Simulation summary

| formula | case | functional | remark | interatomic distance in the O–O bond [Å] | highest harmonic wavenumber of the defect with the host atoms frozen [cm⁻¹] | average Bader charge of those O atoms [e] |
|---|---|---|---|---|---|---|
| molecule of O2 occupying an interstice of a low-density amorphous InGaZnO4 network (mass density 4.75 g/cm³) | charge 0, as a triplet O2 molecule, with O bonded to Zn at 2.42 Å, and O bonded to no metal | r²SCAN | a learned potential made the glass | 1.206 | 1598 | -0.01 |